Simulation summary

Task: estimate the HSE06 ΔSCF on r2SCAN+rVV10 geometries result for a surface In atom (bonded to 4 O, and to F of the adsorbate; 0.8 Å below the adsorbate-free surface's top heavy atom; one of 2 alike) beside reacted NF3 (split into NO (with O from the slab, on O) and 3 × F (on In)) on pristine bixbyite-type In2O3(111) (surface coverage 0.56 nm⁻²) (remark: its lab check passed, but had no case like this; other products may be lower).
Answer: core-level In 3d5/2 binding-energy shift (relative to the substrate's own line) 0.38 eV